{"compound": "TaNbC₂", "space_group": "Cm", "system": "at the lattice parameters of TaNbN₂", "method": "GGA-PBE", "avg. NN distance rNN [angstrom]": 2.201, "average of the 6 shortest interatomic distances from the C site [angstrom]": 2.214}